Calculated properties

According to Boltzmann equation in PET-MAD (on a structure that the potential relaxed and DFT didn't), scheelite-type BaMoO₄ (temperature: 600) has an orientationally averaged κ_ph at T = 600 K from the BTE with MLIP force constants of 1.40 W/(m·K), a largest principal value of the lattice thermal conductivity tensor at 600 K (machine learning interatomic potential, phonon BTE) of 1.60 W/(m·K), a smallest eigenvalue of κ_lat (ML potential, phonon BTE, T = 600 K) of 1.20 W/(m·K), a ratio of largest to smallest principal lattice thermal conductivity at 600 K from the phonon Boltzmann equation with a machine-learnt potential of 1.32, an average lattice thermal conductivity without isotope scattering at 600 K from the Boltzmann transport equation with a machine-learned interatomic potential of 1.40 W/(m·K) and an average phonon broadening relative to mode frequency at 600 K from the BTE with a machine-learning force field of 5.8 %.
According to Boltzmann equation in PET-MAD (on a structure that the potential relaxed and DFT didn't), fergusonite LaNbO₄ (temperature: 600) has an orientationally averaged κ_ph at T = 600 K from the BTE with MLIP force constants of 1.80 W/(m·K), a largest principal value of the lattice thermal conductivity tensor at 600 K (machine learning interatomic potential, phonon BTE) of 2.10 W/(m·K), a smallest eigenvalue of κ_lat (ML potential, phonon BTE, T = 600 K) of 1.40 W/(m·K), a ratio of largest to smallest principal lattice thermal conductivity at 600 K from the phonon Boltzmann equation with a machine-learnt potential of 1.45, an average lattice thermal conductivity without isotope scattering at 600 K from the Boltzmann transport equation with a machine-learned interatomic potential of 1.80 W/(m·K) and an average phonon broadening relative to mode frequency at 600 K from the BTE with a machine-learning force field of 7.2 %.